At the DFT (LDA) level, the (001) surface of tetragonal MnSi$_2$ (manganese disilicide) (I4/mmm) (14.6 Å film) shows an electron work function of 4.73 eV. At the DFT (r2SCAN) level, the (11$\bar{2}$0) surface of rhombohedral ordered Mg$_{0.5}$Cd$_{0.5}$Se$_{0.5}$Te$_{0.5}$ (R3m) (6.6 Å film) shows an ionization potential of 5.79 eV. At the HISS level, the (100) surface of Zr2ZnN (Cmcm) (6.5 Å film) (remark: doubtful: the cells may differ in a second way, such as a distortion that only some of them made, so their differences needn't come from the stated change) shows an electron work function of 3.38 eV. At the hybrid DFT (HSE06) level, the (100) surface of tetragonal Sc$_2$Ti$_2$Ge$_2$N (I4/mmm) (10.0 Å film) shows a mean density of states in a window of roughly ±0.2 eV centred on E$_F$ of 0.574 states/eV per atom. According to DFT (r2SCAN), monoclinic La$_8$P$_4$SeS$_2$ (C2/m) has a mean density of states in a window of roughly ±0.4 eV centred on E$_F$ of 0.546 states/eV per atom, an isotropic shear modulus μ (Hill approximation) of 39.92 GPa, a modulus of elasticity (Hill average) of 100.5 GPa, an energy relative to the composition-weighted average of La$_8$P$_4$S$_3$ and La$_8$P$_4$Se$_3$ in their C2/m forms of -0.753 meV/atom, a polycrystalline Poisson's ratio ν (Hill average) of 0.258 and a polycrystalline longitudinal sound velocity of 4.811 km/s. At the hybrid DFT (HSE06) level, Hf incorporated on the Co sublattice (site 1 of 2) in C14 TaCo$_2$ (P6$_3$/mmc) (1 in 24) shows a mean density of states in a window of roughly ±0.4 eV centred on E$_F$ of 0.495 states/eV per atom, a degree of spin polarisation around E$_F$ of 23.56 %, a net μ$_{spin}$ per cell of 46.71 Bohr magnetons and a largest on-site spin moment of 2.184 Bohr magnetons. At the BLYP level, Ge substituting for Al (site 2 of 2) in In4GaAl3P8 (Cm) (1 in 6) shows a calculated widest band gap in the vicinity of the Fermi level of 0.939 eV and a calculated HOMO-LUMO gap of 0.000 eV. At the SCAN level, tetragonal LiSr$_4$TaNb$_2$O$_{12}$ (I4/mmm) (remark: doubtful: it includes the strain energy of another functional's geometry) shows an energy relative to the composition-weighted average of LiSr$_4$Ta$_3$O$_{12}$ and LiSr$_4$Nb$_3$O$_{12}$ in their Im$\bar{3}$m forms of -0.473 meV/atom. As measured, undoped Mg2SiO4 (forsterite, Pnma) has a band gap of 7.8 eV. At the hybrid DFT (HSE06) level, C incorporated on the O sublattice in cubic Mg$_2$SiO$_4$ (dimagnesium silicate) (Fd$\bar{3}$m) (1 in 32) shows a calculated widest band gap in the vicinity of the Fermi level of 3.849 eV, a calculated HOMO-LUMO gap of 3.849 eV, a net μ$_{spin}$ per cell of 2 Bohr magnetons and a largest on-site spin moment of 1.017 Bohr magnetons. According to rev-vdW-DF2, Mg incorporated on the Ca sublattice in rhombohedral Ca$_2$Rh$_3$Pt (R$\bar{3}$m) (1 in 8) (remark: doubtful: it includes the strain energy of another functional's geometry) has an energy of substitution of 0.83 eV. According to DFT-PBEsol, the (010) surface of orthorhombic Rh$_6$CuAl$_5$ (Cmmm) (18.8 Å film) has a surface energy σ of 2.34 J/m². At the HSE12 level, TiRu2IrCo4 (C2/m) shows a mean density of states in a window of roughly ±0.4 eV centred on E$_F$ of 0.608 states/eV per atom.